Benchmark for Mn3AlN (Pm-3m)

Band gap. Calculations give 0.00 eV with DFT (r2SCAN) and 0.00 eV with r²SCAN+rVV10. In the lab it is 0 eV (a metal, no gap).